DFT results

| compound | symmetry | case | functional | maximum host-atom displacement [Å] |
|---|---|---|---|---|
| F2NaRb | R-3m | neutral interstitial Na, 28-atom cell | r²SCAN | 0.486 |